{"compound": "gaseous ZrF3(CO)", "system": "name: carbonyltrifluorozirconium", "method": "ωB97M-V//ωB97X-D3(BJ)", "remark": "not checked against measurements", "adiabatic IE [eV]": 7.13}
{"compound": "gaseous CrBr4", "system": "name: chromium tetrabromide", "method": "PBE0-D3(BJ)//ωB97X-D3(BJ)", "remark": "not checked against measurements; a ground state's spin is unsure", "adiabatic IE [eV]": 9.75}